Calculated properties

ScSbO$_4$ (space group Cmmm) by WC → hole mass (harmonic mean over directions) 1.611 m_e
Cu$_2$HgSiS$_4$ (space group I$\bar{4}$2m) by r²SCAN → hole mass (harmonic mean over directions) 0.462 m_e
Cd$_2$AlPO$_2$ (space group Cmc2$_1$) by GGA-PBEsol (remark: doubtful) → hole mass (harmonic mean over directions) 0.804 m_e
magnesium tantalum oxide (MgTa$_2$O$_6$) (space group C2/m) by HSE06 (remark: doubtful) → hole mass (harmonic mean over directions) 2.465 m_e
barium scandium tungsten oxide (Ba$_3$Sc$_2$WO$_9$) (space group P$\bar{3}$m1) by r²SCAN → hole mass (harmonic mean over directions) 1.227 m_e
ordered LaSBr$_{0.5}$I$_{0.5}$ (space group Pmm2) by r2SCAN+D3(BJ) (remark: doubtful: it relaxed to a cell whose proportions differ from the given one's by over 8%) → hole mass (harmonic mean over directions) 0.896 m_e
Y$_2$SeO$_5$ (space group Aem2) by r2SCAN+D3(BJ) → hole mass (harmonic mean over directions) 1.974 m_e
rubidium thallium potassium hydride (Rb$_2$TlKH$_4$) (space group Cmmm) by LDA → hole mass (harmonic mean over directions) 0.870 m_e